formula, case, theory, remark, initial-state contribution to the O 1s binding energy shift from the average over O atoms in the defect-free film [eV], "O 1s binding energy shift in the initial-state approximation, relative to the same atom without the defect [eV]"
non-crystalline InGaZnO4 formed by cooling at 270 kelvin per picosecond, "O atom (bonded to 1 In, 1 Ga and 2 Zn; 3.26 Å from the defect) at interstitial H (charge -1; as a hydroxyl; nearest metals Zn at 2.4 Å, Zn at 2.4 Å, In at 2.5 Å, Ga at 2.6 Å and In at 2.6 Å)", DFT (r2SCAN), "not checked against measurements; a learned potential made the glass; metals trap two of the electrons, and in HSE06 such forms are almost never as stable as charge +1; without the cell's charged background, about 0.2 eV higher per unit of positive charge; with the core hole its sign may differ", 0.17, 0.01